| crystal | case | functional | remark | result |
|---|---|---|---|---|
| amorphous In-Ga-Zn-O (In:Ga:Zn = 3:2:1) | Ga atom (with a share of the trapped electrons; neighbours O at 1.92, 1.94 and 1.96 Å; nearest metal In at 2.70 Å; 2.84 Å from the defect) at an O vacancy holding one H (charge -1; as H on metal; the missing O was bonded to 1 In and 2 Ga; nearest metals Ga at 1.8 Å, In at 2.4 Å, Ga at 2.8 Å, In at 3.4 Å and Ga at 3.5 Å) | r2SCAN | such values missed their lab check; a learned potential made the glass; it may ionize in a larger cell; metals trap two of the electrons, and in HSE06 such forms are almost never as stable as charge +1 | ⁷¹Ga quadrupole coupling constant (C_Q) -18.7 MHz; asymmetry parameter η of the electric field gradient tensor 0.88 |
| amorphous Ga-Zn oxide (Ga:Zn = 2:1) | Ga atom (bonded to 4 O; 3.33 Å from the defect) at interstitial H (charge -1; as a hydroxyl; nearest metals Ga at 2.4 Å, Zn at 2.5 Å, Zn at 3.1 Å, Ga at 3.1 Å and Zn at 3.2 Å) | HSE06 on r²SCAN geometries | such values missed their lab check; a learned potential made the glass; it may ionize in a larger cell; metals trap two of the electrons | ⁷¹Ga quadrupole coupling constant (C_Q) 29.9 MHz |
| amorphous oxide of In and Ga in the atomic ratio 1:5 | Ga atom (bonded to 4 O; 3.67 Å from the defect) at an O vacancy (charge 0; the missing O was bonded to 1 In and 2 Ga; nearest metals In at 1.4 Å, Ga at 1.5 Å, Ga at 2.5 Å, In at 3.4 Å and Ga at 3.6 Å) | LAK on r²SCAN geometries | such values missed their lab check; a learned potential made the glass | ⁷¹Ga quadrupole coupling constant (C_Q) -17.3 MHz |
| amorphous Ga-Zn oxide (Ga:Zn = 1:2) | Ga atom (neighbours O at 1.84, 1.86 and 1.89 Å; H at 1.56 Å; nearest metal Zn at 2.77 Å; 1.56 Å from the defect) at an O vacancy with one H 3.8 Å away (charge -1; as H on metal; the missing O was bonded to 2 Ga and 1 Zn; the metals nearest to the vacant site are Zn at 1.7 Å, Ga at 1.8 Å, Zn at 2.1 Å, Zn at 2.4 Å and Zn at 2.8 Å) | r2SCAN | such values missed their lab check; a learned potential made the glass; metals trap two of the electrons, and in HSE06 such forms are almost never as stable as charge +1; the sign means little, as η is near 1 | ⁷¹Ga quadrupole coupling constant (C_Q) 25.1 MHz; asymmetry parameter η of the electric field gradient tensor 0.90 |
| amorphous In-Ga-Zn-O (In:Ga:Zn = 1:4:1) | Ga atom (bonded to 4 O at 1.83 to 1.86 Å), quenched, defect-free, sample ID 6 | HSE06 on r²SCAN geometries | such values missed their lab check; a learned potential made the glass | ⁷¹Ga quadrupole coupling constant (C_Q) 6.2 MHz |
| amorphous oxide of Ga and Zn in the atomic ratio 1:1 | Ga atom (bonded to 4 O; 3.73 Å from the defect) at an O vacancy (charge +2; the missing O was bonded to 2 Ga and 1 Zn; nearest metals Zn at 2.1 Å, Ga at 2.1 Å, Ga at 2.5 Å, Ga at 3.1 Å and Ga at 3.7 Å) | LAK on r²SCAN geometries | such values missed their lab check; a learned potential made the glass; includes a lasting rearrangement of the glass | ⁷¹Ga quadrupole coupling constant (C_Q) -14.0 MHz |
| amorphous oxide of In and Ga in the atomic ratio 3:1 | Ga atom (bonded to 4 O; 3.52 Å from the defect) at an O vacancy holding two H (charge +2; as one H on metal and a hydroxyl; the missing O was bonded to 2 In and 2 Ga; nearest metals Ga at 1.8 Å, In at 2.4 Å, Ga at 2.4 Å, In at 2.4 Å and Ga at 3.4 Å) | r2SCAN | such values missed their lab check; a learned potential made the glass | ⁷¹Ga quadrupole coupling constant (C_Q) 21.7 MHz; asymmetry parameter η of the electric field gradient tensor 0.52 |
| amorphous Ga2O3 | Ga atom (bonded to 4 O; 2.89 Å from the defect) at interstitial H (charge -1; as H on metal; nearest metals Ga at 1.6 Å, Ga at 2.0 Å, Ga at 2.7 Å, Ga at 2.9 Å and Ga at 2.9 Å) | r2SCAN | such values missed their lab check; a learned potential made the glass; usually not the lowest form at this charge | ⁷¹Ga quadrupole coupling constant (C_Q) -17.0 MHz; asymmetry parameter η of the electric field gradient tensor 0.70 |